First-principles data

Sb₂Se₃ (diantimony triselenide) in Pnma, orthorhombic was studied in PBE+D3(BJ), where its distance from selenium to the furthest atom in its first coordination sphere equals 2.792 angstrom.

beta-SnSe in Cmcm was studied in rev-vdW-DF2, where its distance from selenium to the furthest atom in its first coordination sphere equals 3.024 angstrom.

GeSc₂SeTe₃ in Imm2, orthorhombic (under uniaxial strain of +1.5% in the [001] direction) was studied in PBEsol, where its distance from selenium to the furthest atom in its first coordination sphere equals 2.859 angstrom and its ⟨ε⊥⟩ equals -0.116 %.

Within PBEsol, Zn4S2SeTe in Pmm2 is found to have a distance from selenium to the furthest atom in its first coordination sphere of 2.440 angstrom.